Relaxed structures from a DFT study of interstitial B at the C core of the 90° Shockley partial in SiC (F-43m)

They can include metastable forms and reference structures, such as a clean host or a free molecule. Learned potentials proposed many of the starting structures, and made any amorphous part.

The defect in the dipole's cell (BC288Si288, charge +3), relaxed in r2SCAN:
577
Lattice="15.0888 -15.1411 0.0158 16.9147 15.1411 -0.0209 0 0 12.3218" pbc="T T T"
C 15.723 -12.927 0.015
Si 17.467 -12.279 0.016
C 12.062 -10.412 0.017
C 17.4 -10.398 0.009
Si 13.844 -9.774 0.014
C 8.444 -7.893 0.022
C 13.823 -7.882 0.009
Si 15.606 -7.254 0.006
Si 10.241 -7.249 0.008
C 15.637 -5.364 0.003
Si 22.668 -4.814 0.011
Si 6.604 -4.71 0.015
Si 12.086 -4.722 0.003
C 22.681 -2.949 0.007
C 27.854 -2.901 0.01
C 6.533 -2.81 0.01
C 12.182 -2.825 0.002
Si 2.891 -2.204 0.015
Si 14.022 -2.202 0
C 2.651 -0.311 0.028
C 14.271 -0.314 0
Si 0.835 0.326 0.006
Si 6.052 0.374 0.033
C 27.285 2.162 0.014
Si 23.535 2.753 0.042
Si 29.067 2.842 0.005
Si 12.825 2.908 -0.005
C 18.151 4.732 -0.004
C 23.55 4.672 0.024
C 12.863 4.77 0.001
Si 25.354 5.321 0.009
Si 14.631 5.383 -0.002
Si 19.949 5.351 0
C 9.341 7.25 -0.008
C 19.968 7.249 0.002
C 14.637 7.26 0.002
Si 11.105 7.864 0.013
Si 16.404 7.889 -0.001
Si 21.757 7.879 0.007
C 11.08 9.734 0.036
C 16.37 9.778 -0.002
C 21.736 9.784 0
Si 12.833 10.359 0.002
Si 18.136 10.406 -0.004
C 18.046 12.299 -0.009
Si 14.494 12.909 -0.013
Si 24.412 -2.386 0.097
Si 10.934 0.51 0.104
C 24.531 -0.522 0.29
B 25.708 -0.406 1.047
Si 8.782 0.519 1.206
C 20.037 -10.365 1.533
C 16.49 -7.885 1.546
C 21.779 -7.877 1.536
Si 18.258 -7.252 1.543
Si 23.55 -7.284 1.545
C 12.961 -5.354 1.549
C 18.28 -5.373 1.541
C 23.544 -5.432 1.549
Si 20.05 -4.762 1.541
Si 9.365 -4.677 1.515
Si 14.766 -4.733 1.545
C 20.116 -2.878 1.534
C 14.865 -2.838 1.544
C 9.404 -2.739 1.461
Si 21.879 -2.292 1.547
Si 11.319 -2.167 1.526
Si 16.681 -2.208 1.533
C 22.049 -0.393 1.5
C 16.914 -0.32 1.518
Si 13.484 0.343 1.548
Si 18.738 0.308 1.488
Si 30.225 0.319 1.537
C 3.27 2.23 1.539
C 13.637 2.226 1.536
C 18.952 2.195 1.521
C 8.449 2.322 1.474
Si 20.788 2.799 1.524
Si 4.986 2.914 1.518
Si 15.423 2.857 1.534
Si 10.204 2.957 1.53
C 15.492 4.74 1.537
C 20.845 4.703 1.538
C 26.25 4.651 1.548
C 10.22 4.8 1.536
Si 6.7 5.411 1.51
Si 11.991 5.392 1.541
Si 17.275 5.37 1.536
C 22.668 7.244 1.549
C 11.989 7.255 1.55
C 17.292 7.26 1.539
Si 13.752 7.878 1.543
Si 19.073 7.887 1.54
C 13.72 9.757 1.547
C 19.046 9.785 1.539
Si 15.473 10.397 1.54
Si 20.826 10.421 1.538
C 15.387 12.287 1.534
Si 17.131 12.928 1.531
C 16.931 14.822 1.526
C 13.071 -12.932 1.559
Si 14.832 -12.29 1.559
C 14.746 -10.404 1.554
Si 11.139 -9.806 1.56
Si 16.511 -9.768 1.55
C 11.13 -7.891 1.552
Si 12.93 -7.256 1.551
Si 7.545 -7.244 1.562
C 7.551 -5.308 1.551
Si 25.292 -4.81 1.609
C 3.836 -2.818 1.56
Si 27.03 -2.368 1.586
Si 5.616 -2.16 1.571
C 27.012 -0.451 1.552
C 5.347 -0.266 1.613
C 11.707 -0.295 1.582
Si 3.485 0.349 1.567
C 24.376 2.085 1.641
Si 26.298 2.719 1.571
Si 22.652 5.321 1.563
C 25.263 -2.922 1.669
Si 23.735 0.279 1.875
C 9.089 -0.281 2.931
Si 8.591 -2.124 3.035
Si 21.267 0.263 3.036
Si 7.583 2.962 3.024
C 7.584 4.807 3.045
C 15.729 -12.926 3.1
Si 17.473 -12.279 3.097
C 12.066 -10.413 3.098
C 17.402 -10.4 3.09
Si 13.846 -9.774 3.094
Si 19.153 -9.755 3.083
C 8.443 -7.893 3.099
C 13.826 -7.884 3.089
C 19.133 -7.887 3.082
Si 15.608 -7.254 3.086
Si 20.895 -7.27 3.078
Si 10.237 -7.239 3.089
C 15.638 -5.366 3.084
C 20.9 -5.415 3.078
C 10.254 -5.308 3.076
Si 22.664 -4.844 3.084
Si 6.654 -4.655 3.096
Si 12.076 -4.71 3.087
Si 17.421 -4.738 3.081
C 22.668 -3.018 3.074
C 17.513 -2.85 3.077
C 27.881 -2.909 3.126
C 12.152 -2.805 3.093
C 6.652 -2.678 3.095
Si 2.882 -2.205 3.095
Si 14.011 -2.197 3.085
Si 19.298 -2.231 3.074
C 2.653 -0.31 3.095
C 14.266 -0.309 3.099
C 19.493 -0.341 3.06
C 29.418 -0.326 3.09
Si 0.849 0.327 3.088
Si 16.086 0.327 3.074
Si 27.631 0.306 3.12
Si 10.864 0.362 3.101
C 21.65 2.147 3.089
C 11.014 2.244 3.062
C 16.274 2.213 3.071
C 27.29 2.17 3.092
C 5.833 2.347 3.07
Si 18.08 2.842 3.066
Si 29.07 2.841 3.079
Si 12.791 2.867 3.074
C 12.845 4.743 3.079
C 18.156 4.735 3.073
C 23.547 4.674 3.123
Si 25.355 5.321 3.093
Si 9.346 5.411 3.072
Si 14.621 5.369 3.078
Si 19.954 5.355 3.077
C 14.631 7.25 3.082
C 9.341 7.262 3.077
C 19.978 7.261 3.078
Si 11.108 7.863 3.092
Si 16.4 7.884 3.08
Si 21.772 7.896 3.085
C 11.093 9.725 3.114
C 16.367 9.773 3.08
C 21.766 9.823 3.078
Si 12.843 10.353 3.101
Si 18.133 10.403 3.078
C 18.041 12.296 3.074
Si 14.509 12.918 3.085
Si 5.999 0.507 3.192
Si 23.533 2.758 3.184
Si 24.342 -2.333 3.252
C 23.818 -0.501 3.711
Si 8.132 0.523 4.284
C 22.278 -0.505 4.393
C 13.066 -12.932 4.646
Si 14.829 -12.29 4.641
C 14.745 -10.404 4.635
C 20.037 -10.362 4.631
Si 11.157 -9.779 4.638
Si 16.51 -9.768 4.631
C 11.142 -7.874 4.629
C 16.491 -7.885 4.627
C 21.781 -7.875 4.619
Si 18.259 -7.252 4.622
Si 23.549 -7.276 4.633
Si 7.544 -7.243 4.64
Si 12.936 -7.249 4.628
C 12.966 -5.351 4.623
C 18.282 -5.376 4.62
C 23.546 -5.422 4.635
C 7.551 -5.309 4.636
Si 20.054 -4.768 4.618
Si 9.363 -4.677 4.629
Si 14.768 -4.731 4.623
C 20.123 -2.895 4.612
C 3.822 -2.832 4.63
C 14.867 -2.84 4.621
C 9.4 -2.739 4.628
Si 21.893 -2.333 4.601
Si 26.974 -2.27 4.644
Si 5.592 -2.164 4.631
Si 16.678 -2.207 4.617
C 26.773 -0.378 4.572
C 16.901 -0.319 4.616
Si 3.438 0.346 4.647
Si 13.435 0.347 4.641
Si 18.702 0.317 4.601
Si 30.236 0.319 4.628
C 3.267 2.231 4.626
C 13.629 2.226 4.617
C 18.936 2.205 4.609
C 8.441 2.324 4.559
Si 20.766 2.821 4.614
Si 4.985 2.918 4.626
Si 10.198 2.919 4.596
Si 15.421 2.853 4.612
C 15.49 4.738 4.617
C 20.836 4.718 4.621
C 26.287 4.711 4.628
C 10.217 4.776 4.606
Si 22.645 5.336 4.645
Si 6.701 5.41 4.596
Si 11.986 5.383 4.62
Si 17.275 5.367 4.615
C 11.987 7.248 4.629
C 17.291 7.257 4.619
C 22.665 7.253 4.629
Si 13.753 7.87 4.626
Si 19.073 7.883 4.62
C 13.726 9.743 4.632
C 19.044 9.779 4.617
Si 15.476 10.393 4.624
Si 20.822 10.414 4.617
C 15.394 12.283 4.623
Si 17.136 12.928 4.619
C 16.947 14.823 4.616
Si 25.301 -4.815 4.673
C 25.281 -2.958 4.717
Si 11.289 -2.164 4.651
C 5.21 -0.289 4.68
C 11.568 -0.273 4.69
C 24.571 2.143 4.727
Si 26.357 2.813 4.651
Si 25.003 0.267 4.924
C 7.832 -0.29 5.998
Si 21.48 0.263 6.026
Si 8.326 -2.157 6.108
Si 19.319 -2.222 6.142
C 19.603 -0.338 6.088
Si 27.583 0.265 6.118
C 21.682 2.158 6.123
C 5.88 2.258 6.15
Si 18.073 2.846 6.149
Si 7.588 2.947 6.109
C 7.582 4.794 6.13
Si 9.347 5.397 6.146
C 15.728 -12.925 6.183
Si 17.47 -12.277 6.18
C 12.061 -10.414 6.179
C 17.403 -10.395 6.172
Si 13.842 -9.775 6.176
Si 19.152 -9.737 6.164
C 8.444 -7.887 6.181
C 13.824 -7.882 6.17
C 19.139 -7.868 6.162
Si 15.608 -7.253 6.167
Si 20.906 -7.251 6.159
Si 10.241 -7.246 6.17
C 15.639 -5.363 6.164
C 20.925 -5.38 6.16
C 10.269 -5.332 6.157
Si 22.697 -4.786 6.174
Si 6.604 -4.708 6.175
Si 12.086 -4.721 6.165
Si 17.425 -4.735 6.16
C 22.749 -2.902 6.168
C 27.855 -2.913 6.176
C 6.533 -2.81 6.171
C 12.181 -2.824 6.163
C 17.523 -2.845 6.154
Si 2.893 -2.205 6.18
Si 14.02 -2.201 6.162
C 2.656 -0.312 6.199
C 14.268 -0.313 6.163
C 29.384 -0.337 6.152
Si 0.846 0.327 6.184
Si 16.074 0.327 6.15
Si 6.053 0.373 6.19
C 16.267 2.214 6.154
C 27.281 2.157 6.18
C 11.061 2.346 6.152
Si 23.541 2.758 6.211
Si 29.058 2.834 6.169
Si 12.824 2.908 6.155
C 18.15 4.735 6.157
C 23.549 4.68 6.182
C 12.863 4.77 6.16
Si 25.353 5.328 6.169
Si 14.631 5.383 6.16
Si 19.948 5.354 6.161
C 9.342 7.247 6.152
C 14.637 7.258 6.166
C 19.968 7.251 6.162
Si 11.106 7.86 6.172
Si 16.405 7.887 6.162
Si 21.757 7.881 6.167
C 11.083 9.723 6.196
C 16.371 9.774 6.164
C 21.736 9.785 6.16
Si 12.833 10.358 6.168
Si 18.137 10.404 6.161
C 18.049 12.296 6.159
Si 14.485 12.908 6.159
Si 24.519 -2.321 6.311
Si 10.93 0.509 6.27
C 25.052 -0.499 6.736
Si 8.788 0.519 7.358
C 26.584 -0.493 7.496
C 9.404 -2.737 7.622
C 22.137 -0.383 7.61
Si 18.742 0.312 7.648
C 8.449 2.321 7.633
C 13.066 -12.936 7.722
Si 14.826 -12.291 7.721
C 14.744 -10.405 7.715
C 20.036 -10.366 7.694
Si 11.134 -9.805 7.718
Si 16.509 -9.767 7.711
C 11.13 -7.889 7.712
C 16.491 -7.884 7.707
C 21.777 -7.881 7.697
Si 12.929 -7.256 7.711
Si 23.546 -7.291 7.705
Si 7.545 -7.241 7.722
Si 18.26 -7.249 7.703
C 12.961 -5.353 7.709
C 18.286 -5.369 7.7
C 23.541 -5.446 7.709
C 7.551 -5.305 7.712
Si 20.059 -4.754 7.698
Si 9.365 -4.674 7.676
Si 14.766 -4.732 7.705
C 20.135 -2.87 7.687
C 3.838 -2.82 7.723
C 14.865 -2.837 7.705
Si 21.906 -2.274 7.691
Si 26.963 -2.328 7.718
Si 5.618 -2.162 7.733
Si 11.32 -2.165 7.688
Si 16.682 -2.206 7.693
C 11.71 -0.295 7.745
C 16.916 -0.318 7.68
Si 3.49 0.349 7.731
Si 13.484 0.343 7.712
Si 30.191 0.314 7.694
C 3.273 2.23 7.702
C 13.637 2.227 7.697
C 18.951 2.199 7.68
Si 26.27 2.726 7.715
Si 20.787 2.805 7.682
Si 4.987 2.913 7.678
Si 15.422 2.857 7.696
Si 10.204 2.956 7.689
C 15.492 4.741 7.699
C 20.844 4.708 7.698
C 26.245 4.662 7.704
C 10.22 4.799 7.697
Si 22.651 5.327 7.721
Si 6.699 5.409 7.67
Si 11.991 5.39 7.701
Si 17.275 5.37 7.698
C 22.668 7.248 7.709
C 11.989 7.251 7.711
C 17.292 7.259 7.702
Si 13.75 7.878 7.707
Si 19.074 7.886 7.702
C 13.716 9.756 7.712
C 19.048 9.783 7.702
Si 15.469 10.395 7.703
Si 20.827 10.42 7.7
C 15.38 12.282 7.699
Si 17.123 12.927 7.696
C 16.913 14.821 7.693
Si 25.289 -4.839 7.772
C 5.352 -0.267 7.774
C 24.377 2.106 7.797
C 25.261 -2.997 7.853
Si 23.886 0.235 7.963
C 9.084 -0.28 9.092
Si 27.406 0.266 9.146
Si 19.151 -9.756 9.243
C 13.823 -7.888 9.25
C 19.131 -7.888 9.242
Si 15.606 -7.256 9.246
Si 20.892 -7.273 9.238
Si 10.236 -7.238 9.249
C 15.638 -5.367 9.243
C 20.896 -5.419 9.238
C 10.254 -5.307 9.237
Si 22.66 -4.851 9.239
Si 12.077 -4.71 9.248
Si 17.423 -4.737 9.239
C 22.662 -3.027 9.226
C 17.519 -2.849 9.233
Si 14.012 -2.196 9.246
Si 19.307 -2.226 9.224
Si 8.59 -2.124 9.196
C 19.526 -0.337 9.203
C 29.288 -0.335 9.195
Si 0.844 0.327 9.241
Si 16.09 0.328 9.235
Si 21.321 0.264 9.151
C 11.013 2.244 9.223
C 16.275 2.213 9.233
C 21.651 2.152 9.243
C 27.249 2.161 9.233
C 5.835 2.344 9.23
Si 18.081 2.843 9.226
Si 29.042 2.822 9.23
Si 12.791 2.867 9.235
Si 7.584 2.96 9.183
C 12.845 4.743 9.241
C 18.156 4.735 9.235
C 7.583 4.803 9.206
Si 25.352 5.324 9.248
Si 9.345 5.408 9.232
Si 14.62 5.37 9.24
Si 19.955 5.355 9.239
C 14.63 7.25 9.244
C 9.339 7.256 9.238
C 19.979 7.26 9.241
Si 16.4 7.883 9.241
Si 21.773 7.896 9.246
C 16.366 9.771 9.241
C 21.767 9.822 9.24
Si 18.132 10.402 9.239
C 18.04 12.294 9.233
Si 14.47 12.916 9.229
C 15.728 -12.926 9.259
Si 17.472 -12.279 9.257
C 12.054 -10.424 9.256
C 17.4 -10.401 9.251
Si 13.838 -9.781 9.253
C 8.443 -7.89 9.26
Si 6.655 -4.656 9.258
C 27.843 -2.892 9.274
C 12.153 -2.805 9.254
C 6.653 -2.679 9.257
Si 2.881 -2.206 9.255
C 2.652 -0.311 9.256
C 14.27 -0.308 9.261
Si 10.864 0.363 9.26
Si 5.999 0.506 9.349
Si 23.52 2.766 9.318
C 23.543 4.682 9.281
Si 11.108 7.853 9.256
C 11.089 9.706 9.281
Si 12.827 10.364 9.256
Si 24.339 -2.351 9.379
C 23.816 -0.519 9.765
C 22.286 -0.517 10.526
Si 8.137 0.525 10.45
Si 21.88 -2.343 10.743
Si 18.72 0.314 10.748
Si 30.19 0.315 10.735
C 8.441 2.324 10.721
C 13.051 -12.937 10.793
Si 14.821 -12.295 10.795
C 14.74 -10.409 10.794
C 20.035 -10.365 10.791
Si 11.153 -9.782 10.795
Si 16.506 -9.771 10.791
C 11.14 -7.877 10.789
C 16.487 -7.888 10.787
C 21.777 -7.88 10.779
Si 12.934 -7.251 10.788
Si 18.255 -7.256 10.782
Si 23.545 -7.282 10.792
Si 7.545 -7.245 10.801
C 12.966 -5.353 10.784
C 18.277 -5.378 10.78
C 23.535 -5.43 10.796
C 7.551 -5.311 10.798
Si 20.047 -4.773 10.775
Si 25.291 -4.826 10.827
Si 9.364 -4.678 10.79
Si 14.768 -4.732 10.783
C 20.113 -2.897 10.767
C 3.823 -2.832 10.789
C 14.87 -2.84 10.78
C 9.4 -2.739 10.789
Si 26.943 -2.265 10.801
Si 5.594 -2.166 10.792
Si 11.29 -2.165 10.811
Si 16.682 -2.207 10.774
C 26.71 -0.361 10.755
C 5.217 -0.29 10.84
C 11.568 -0.273 10.849
C 16.912 -0.32 10.772
Si 3.439 0.347 10.804
Si 13.438 0.348 10.8
C 3.267 2.23 10.785
C 13.629 2.226 10.778
C 18.939 2.202 10.769
Si 20.768 2.816 10.769
Si 26.345 2.811 10.796
Si 4.986 2.916 10.786
Si 10.199 2.92 10.757
Si 15.422 2.853 10.773
C 15.491 4.738 10.778
C 20.838 4.714 10.783
C 26.282 4.707 10.788
C 10.216 4.776 10.768
Si 22.645 5.335 10.804
Si 6.7 5.407 10.756
Si 11.986 5.383 10.783
Si 17.275 5.366 10.777
C 11.987 7.246 10.795
C 17.291 7.257 10.78
C 22.665 7.252 10.792
Si 13.75 7.873 10.785
Si 19.073 7.882 10.781
C 13.72 9.75 10.788
C 19.044 9.779 10.778
Si 15.471 10.396 10.779
Si 20.823 10.413 10.778
C 15.382 12.287 10.769
Si 17.126 12.928 10.769
C 16.918 14.823 10.751
C 25.253 -2.965 10.872
C 24.55 2.154 10.868
Si 24.899 0.291 10.959
C 7.834 -0.291 12.166
C 19.603 -0.344 12.247
Si 21.477 0.252 12.184
Si 27.657 0.307 12.225
Si 19.148 -9.742 12.325
C 19.133 -7.875 12.323
Si 20.898 -7.262 12.32
C 20.905 -5.397 12.322
C 10.269 -5.334 12.318
Si 17.422 -4.737 12.321
C 17.52 -2.847 12.315
Si 8.327 -2.159 12.27
Si 19.315 -2.227 12.301
C 29.415 -0.335 12.294
Si 16.079 0.326 12.307
C 21.685 2.147 12.286
C 16.269 2.212 12.314
C 5.88 2.258 12.311
C 11.06 2.346 12.313
Si 18.075 2.843 12.309
Si 7.588 2.948 12.271
C 7.582 4.795 12.291
Si 9.347 5.398 12.307
